Calculated properties

DFT-PBEsol run on ordered Al0.5Ga0.5PTe2Se2 [P1] finished: incompressibility = 21 GPa
DFT-r2SCAN run on V3Sn5Ge [C2] finished: incompressibility = 104 GPa
PET-OMat-S (machine-learned potential) run on ordered Hf0.75Ti0.25Mo2 [P-4m2] finished: incompressibility = 197 GPa
SevenNet-l3i5 (machine-learned potential) run on Hf3CoPt2Ge3 [Amm2] finished: incompressibility = 173 GPa
SevenNet-0 (machine-learned potential) run on MnCoPtAl [F-43m] finished: incompressibility = 182 GPa
DFT-PBEsol run on Nb2CN [Imm2] (remark: doubtful: it relaxed to a cell whose proportions differ from the given one's by over 8%) finished: incompressibility = 311 GPa
MACE-MPA-0 (machine-learned potential) run on cubic spinel CdIn2O4 finished: incompressibility = 125 GPa
PET-OMat-S (machine-learned potential) run on Co2Ni2PdPt5Cu6 [P1] finished: incompressibility = 179 GPa